Calculated properties

When CH2C(CH2)N adsorbed on Al-terminated NiAl(100) is calculated with RPBE//rev-vdW-DF2 (remark: the same calculation in rev-vdW-DF2 missed its lab check), the ΔE_form with CH4, NH3 and H2 gases as the energy reference is 2.00 eV.
When interstitial Au (Au_i) in ZnMgO2 in Pmc2_1, #26 (alloy with an ordered atomic arrangement) is calculated with r2SCAN with HSE06 band edges (remark: a lower state may be missing; an unsure finite-size correction; such peaks were too low in GaN), the luminescence band maximum for radiative capture of an electron by the defect with charge +2 is 2.53 eV.
When a Ge–vacancy defect pair (Ge_Zr–V_O) in monoclinic ZrO2 in P2_1/c, #14 (charge -1, spin 1/2, on the O site with 3 Zr at a mean 2.09 Å, about C1 symmetry, nucleus: Zr with 6 O at 2.04 to 2.28 Å, 2.89 Å from the atom with the most spin) is calculated with r2SCAN on HSE06 geometries (remark: the isotropic part lacks core polarization; in a test radical the isotropic part was over 25% off the all-electron value), the Zr-91 spin-dipolar hyperfine constant A_dip (A∥ = A_iso + 2A_dip) is -10.3 MHz.
We ran DD-PBE0 on HSE06 geometries on an As–Fe defect pair (As_N–Fe_Ga) in wurtzite GaN (charge -1, spin 2, about C1 symmetry, nucleus: Fe with 3 N at 1.98 to 2.08 Å and 1 As at 2.31 Å, part of the defect and with the most spin) (remark: transition-metal guests' couplings missed their lab check; the orbital term is left out, and may be large) and found that its A_iso(⁵⁷Fe) is -11.0 MHz and its anisotropic ⁵⁷Fe hyperfine coupling constant b (A∥ = a + 2b) is 5.46 MHz.
We ran DFT (PBEsol) on Sb/Al(111) (single adatom) (remark: not checked against measurements) and found that its adatom binding energy relative to the free atom (negative = bound) is -3.563 eV.
When Ti72N18O10 (amorphous) (liquid-quenched, without atomic vibrations) is calculated with LDA + Kubo-Greenwood on PBEsol geometries (remark: the same calculation in r2SCAN missed its lab check on glasses; a learned potential made the glass), the ρ_res is 189 micro-ohm cm.
When the reaction Sn-O + CH3OH → Sn-OCH3 + H-O of one molecule with one Sn-O bond in non-crystalline SnO2 (in the product state for one representative 2.13 Å Sn–O bond, attacked Sn initially coordinated by 6 O, leaving O by 3 Sn at 99° and 105° to that bond) is calculated with r2SCAN+rVV10 (remark: a learned potential made the glass; other bonds change too; the molecule falls apart with no barrier; the attacked bond doesn't fully break), the r(Sn_attacked–O_leaving) is 2.10 Å, the distance between the attacked Sn and the O of the molecule is 2.31 Å, the distance d(O–H) between the molecule's O and the H being transferred is 2.10 Å and the leaving O–transferred H separation is 0.98 Å.
We ran DFT (PBEsol) on a lone Bi adatom on stepped Pt(111) at the B step (triangular microfacet) (remark: the same calculation in r2SCAN+rVV10 missed its lab check on metal adatoms) and found that its ΔE_ads at the bottom of the step, from the free atom (negative for exothermic adsorption) is -5.280 eV.